| Compound | Symmetry | System | Functional | Remark | Result |
|---|---|---|---|---|---|
| MoO3 | Cmcm, No. 63 | uniaxial ε_[010] = +1%, ε⊥ = 0 | r2SCAN+rVV10 | - | energy relative to the unstrained cell -0.026 meV/atom; uniaxial stress, positive in tension 0.380 GPa |
| La3YLu2O9 | P3m1, No. 156 | -2% isotropic strain within the (10-10) plane | r2SCAN | - | energy relative to the unstrained cell 3.789 meV/atom; mean in-plane stress, positive in tension -1.950 GPa |
| ordered Cd0.2Zn0.8Se0.6Te0.4 | Cm, No. 8 | +1.6% (001) biaxial strain, out-of-plane dimension fixed | SevenNet-0 (machine-learned potential) | - | energy relative to the unstrained cell 4.316 meV/atom; mean in-plane stress, positive in tension 1.544 GPa |
| SrB2PbO6 | R-3 | +3% biaxial strain in the (0001) plane, other dimensions held | MACE-MPA-0 (machine-learned potential) | - | energy relative to the unstrained cell 17.36 meV/atom; mean in-plane stress, positive in tension 6.563 GPa |
| Sr2CdGeN | P2_1/m, No. 11 | -2% isotropic strain within the (001) plane | PET-MAD-S 1.6 (machine-learned potential) | - | energy relative to the unstrained cell 6.131 meV/atom; mean in-plane stress, positive in tension -2.056 GPa |
| CoNi3Si4 | Pmc2_1, No. 26 | -4.5% isotropic strain within the (001) plane | GFN1-xTB (tight binding) | doubtful: it relaxed to a cell whose proportions differ from the given one's by over 8% | energy relative to the unstrained cell 25.63 meV/atom; mean in-plane stress, positive in tension -6.908 GPa |
| NbCoCu4 | F-43m, No. 216 | +1.5% isotropic strain within the (001) plane | PBEsol | - | energy relative to the unstrained cell 5.524 meV/atom; mean in-plane stress, positive in tension 4.745 GPa |
| GeO2 | C2/m, No. 12 | -0.5% [001] uniaxial strain | SevenNet-0 (machine-learned potential) | - | energy relative to the unstrained cell 0.046 meV/atom; uniaxial stress, positive in tension -0.134 GPa |
| ilmenite CdSnO3 | R-3, No. 148 | uniaxial ε_[1-100] = +2.4%, ε⊥ = 0 | PBEsol | - | energy relative to the unstrained cell 5.841 meV/atom; uniaxial stress, positive in tension 5.897 GPa |
| W6NiGa | Pm-3, No. 200 | +2.4% isotropic strain within the (110) plane | PET-MAD-S 1.6 (machine-learned potential) | - | energy relative to the unstrained cell 20.93 meV/atom; mean in-plane stress, positive in tension 9.181 GPa |
| Ba3Sr3Ir3Al2Ga | Cm, No. 8 | +1.6% [010] uniaxial strain | MACE-MPA-0 (machine-learned potential) | - | energy relative to the unstrained cell 0.914 meV/atom; uniaxial stress, positive in tension 0.523 GPa |
| C4H12Br4FeP | F-43m, No. 216 | -1% isotropic strain within the (001) plane | SevenNet-l3i5+D3(BJ) (machine-learned potential) | - | energy relative to the unstrained cell 0.135 meV/atom; mean in-plane stress, positive in tension -0.153 GPa |
| Ba2WO5 | Pnma | +0.5% biaxial strain in the (001) plane | PBEsol | - | energy relative to the unstrained cell 0.252 meV/atom; mean in-plane stress, positive in tension 0.771 GPa |
| NiPtAu2Ag4 | Pm | +1.5% biaxial strain in the (001) plane | EAM (force field) | - | energy relative to the unstrained cell 4.552 meV/atom; mean in-plane stress, positive in tension 2.920 GPa |
| ordered Ge0.5Si3.5C | R3m, No. 160 | -1% isotropic strain within the (11-20) plane | SevenNet-0 (machine-learned potential) | - | energy relative to the unstrained cell 2.005 meV/atom; mean in-plane stress, positive in tension -2.004 GPa |
| GaNbO4 | C2/m, No. 12 | +0.75% [100] uniaxial strain | PBEsol | - | energy relative to the unstrained cell 0.310 meV/atom; uniaxial stress, positive in tension 1.237 GPa |
| alpha-V2O5 | - | shear strain of +1.5% between the [010] and [001] directions | PET-OMAD-S (machine-learned potential) | - | energy relative to the unstrained cell 0.277 meV/atom; shear stress 0.435 GPa |
| Hg3Be2S5 | R3m, No. 160 | uniaxial ε_[0001] = -3%, ε⊥ = 0 | PET-OMat-S (machine-learned potential) | - | energy relative to the unstrained cell 9.050 meV/atom; uniaxial stress, positive in tension -4.558 GPa |
| Zn2In2As2SeS | Pm | +1.12% shear strain between [100] and [010] | PBEsol | - | energy relative to the unstrained cell 0.143 meV/atom; shear stress 0.169 GPa |
| Cu3AsS3Se | Cm, No. 8 | -2.25% isotropic strain within the (010) plane | MACE-MPA-0 (machine-learned potential) | - | energy relative to the unstrained cell 6.247 meV/atom; mean in-plane stress, positive in tension -2.297 GPa |
| RuAl2 | I4/mmm, No. 139 | uniaxial ε_[110] = +2%, ε⊥ = 0 | PBEsol | - | energy relative to the unstrained cell 5.620 meV/atom; uniaxial stress, positive in tension 6.592 GPa |
| Ba2TlPCl2 | P-6m2 | +4.5% biaxial strain in the (0001) plane, other dimensions held | r2SCAN | - | energy relative to the unstrained cell 26.40 meV/atom; mean in-plane stress, positive in tension 2.605 GPa |
| AuIn2 | Fm-3m | +1.8% shear strain between [001] and [110] | r2SCAN+SOC | - | energy relative to the unstrained cell 0.337 meV/atom; shear stress 0.427 GPa |
| Zr2TiPtS8 | P2/m, No. 10 | +1.2% [010] uniaxial strain | r2SCAN+D3(BJ) | - | energy relative to the unstrained cell 1.303 meV/atom; uniaxial stress, positive in tension 1.743 GPa |